- Mo2N (I41/amd), free-standing 0.79 nm thick (001) film, 12 atomic layers, 300 K, current along the less conductive in-plane <100> axis: DFT-r2SCAN (remark: not checked against measurements) ratio to the bulk's conductivity (at the same constant relaxation time) 0.274
- Au (Fm-3m), free-standing (110) slab, 1.17 nm thick,, 8 atomic layers thick, [1-10] transport direction, T = 300 K: PBEsol + non-self-consistent spin-orbit coupling on rescaled r2SCAN geometries (remark: not checked against measurements) ratio to the bulk's conductivity (at the same constant relaxation time) 0.994